Computed values

Calculations on the neutral V$_{\mathrm{Te}}$ defect in a sheet of GeCrTe$_3$ (30-atom supercell, referenced to the pure elements) with PBEsol yield an E$_{form}$ of 1.58 eV.
With SevenNet-l3i5+D3(BJ) (machine-learned potential), we obtain for the neutral Al$_{\mathrm{i}}$ defect in GaAl$_4$As$_3$Sb$_2$ (Cm) (30-atom supercell, referenced to the pure elements) an E$_{form}$ of 1.76 eV.
Calculations on the neutral F$_{\mathrm{i}}$ defect in cubic diamond (C) (54-atom supercell, referenced to the pure elements) with PBEsol yield an E$_{form}$ of 12.15 eV.
Calculations on the neutral V$_{\mathrm{Sb}}$ defect (next to 3 Se and 3 Te) in Sb$_4$SeTe$_5$ (C2/m) (30-atom supercell, referenced to the pure elements) with PET-OMat-S+D3(BJ) (machine-learned potential) yield an E$_{form}$ of 1.51 eV.
With optB88-vdW, we obtain for a neutral Sn vacancy (site 1 of 4) in Sn4SSe7 (Pm) (24-atom cell, from the pure elements) (remark: doubtful: it includes the strain energy of another functional's geometry) an E$_{form}$ of 2.58 eV.
With optB88-vdW, we obtain for a neutral Se vacancy (site 5 of 6) in SnPt3S2Se6 (P3m1) (36-atom cell, from the pure elements) (remark: doubtful: it includes the strain energy of another functional's geometry) an E$_{form}$ of 1.76 eV.
Calculations on the neutral Ge$_{\mathrm{i}}$ defect in Si$_5$GeN$_8$ (Pm) (28-atom supercell, referenced to the pure elements) with PBEsol yield an E$_{form}$ of 5.22 eV.
With PET-OMat-S (machine-learned potential), we obtain for a neutral phosphorus vacancy (next to 3 Mo) in MoWP2Cl2 (No. 156) (24-atom supercell, elemental reference states) (remark: doubtful: it includes the strain energy of another functional's geometry) an E$_{form}$ of 1.68 eV.
Calculations on the neutral V$_{\mathrm{Ga}}$ defect in WZ GaAs (36-site supercell, μ_As at the As-rich limit) with MACE-MPA-0 (machine-learned potential) yield an E$_{form}$ of 1.66 eV.
Calculations on the neutral Ge$_{\mathrm{Sn}}$ defect (site 2 of 2) in Si$_2$SnGe (Pmm2) (24-atom supercell, referenced to the pure elements) with PBEsol yield an E$_{form}$ of -0.18 eV.
Calculations on a neutral In-on-Ga antisite (site 2 of 2) in InGa2Al3N6 (Cm) (36-atom cell, from the pure elements) with PBE yield an E$_{form}$ of 1.32 eV.
Calculations on a neutral O vacancy (site 3 of 4) in a sheet of W4S3O5 (36-atom cell, from the pure elements) with PBEsol yield an E$_{form}$ of 4.47 eV.
Calculations on the neutral Zr$_{\mathrm{Ti}}$ defect in zirconium titanium nitride (ZrTi$_2$N$_3$) (P-3m1) (24-atom supercell, referenced to the pure elements) with PET-OMAD-S (machine-learned potential) yield an E$_{form}$ of 0.25 eV.
With SevenNet-0 (machine-learned potential), we obtain for the neutral Hg$_{\mathrm{Mg}}$ defect (site 1 of 2) in magnesium mercury oxide (Mg$_3$HgO$_4$) (Cmmm) (32-atom supercell, referenced to the pure elements) an E$_{form}$ of 4.96 eV.
Calculations on the neutral V$_{\mathrm{O}}$ defect (next to 3 Cd and 3 Mg) in magnesium cadmium oxide (MgCd$_2$O$_3$) (P-3m1) (24-atom supercell, referenced to the pure elements) with SevenNet-l3i5 (machine-learned potential) yield an E$_{form}$ of 3.72 eV.
With PBE, we obtain for a neutral N vacancy in willemite-II Si3N4 (I-43d) (28-atom cell, Si-rich) an E$_{form}$ of 3.42 eV.